DFT results

trigonal YSiBO₅ (P3₁, trigonal) / DFT-r2SCAN / static dielectric constant: 11.3
rhombohedral Sn₃TeS₈ (R-3m, rhombohedral) / r²SCAN and r²SCAN+rVV10 / electronic permittivity: 8.21 / ionic permittivity: 17.3 / refractive index: 2.87 / birefringence: 0.836 / reflectance below the gap: 0.233 / electronic polarisability: 48.0 Å³ per formula unit
rhombohedral Zn₂CoWO₆ (R3, rhombohedral), for T = 300 K / r²SCAN+U / lattice thermal conductivity within one 100 nm grain (a): 1.9 W/(m K) / lattice thermal conductivity within one 100 nm grain (b): 1.9 W/(m K) / lattice thermal conductivity within one 100 nm grain (c): 1.8 W/(m K)
monoclinic Pb₂SiS₄ (P2₁/c, monoclinic) / DFT-r2SCAN / strongest infrared line: 502 cm-1 / strongest infrared line's intensity: 398 km/mol / total infrared intensity: 3208 km/mol / highest polar longitudinal frequency: 551 cm-1
trigonal Ba₂Zn₂O₂TeSe (P3m1, trigonal), holes / HSE06+SOC / highest power factor over relaxation time (300 K): 4.1 ×10¹⁰ W/(m K² s) / highest power factor over relaxation time (600 K): 7.1 ×10¹⁰ W/(m K² s) / highest power factor over relaxation time (900 K): 9.6 ×10¹⁰ W/(m K² s)
orthorhombic Ba₂MgBiSb (Cmc2₁, orthorhombic), for T = 300 K / r²SCAN+rVV10 / lattice thermal conductivity (a): 2.1 W/(m K) / lattice thermal conductivity (b): 1.1 W/(m K) / lattice thermal conductivity (c): 1.5 W/(m K)
tetragonal Ba₄SbPO (I4mm, tetragonal) / r²SCAN and r²SCAN+rVV10 / static dielectric constant: 32.2
rhombohedral LiSr₃TaO₆ (R-3c, rhombohedral) / DFT-r2SCAN / band gap's slope at 300 K (by vibrations at a fixed lattice): -0.70 meV/K / band gap's zero point shift (by vibrations at a fixed lattice): -559 meV / band gap's shift at 300 K (by vibrations at a fixed lattice): -665 meV